First-principles data

a single Ti adatom on bare ZrN(100) / r2SCAN+rVV10 (remark: the program warned about an electronic state) / adatom–N bond length (shortest) at the most stable site: 1.95 Å / height above the topmost atom of the clean surface at the most stable adsorption site: 1.88 Å / net Bader charge at the lowest-energy adsorption site: 0.14 e / adatom spin moment magnitude (Hirshfeld) at the preferred adsorption site: 1.54 μB